First-principles data

rev-vdW-DF2 gives the band of the O-H stretch of OH bonded to Si (one mode per cell) at the reacting site before the step O-SiMe3* + SiH(NMe2)3 → O-SiH(NMe2)2* + SiMe3(NMe2) (earlier: SiMe3(NMe2) binds at O-H and loses NMe2 as HNMe2) on SiO2(101) (α-cristobalite, 4.9 single silanols/nm²) (cell area 1.6 nm²) a mean length of the stretching bonds of 0.974 Å.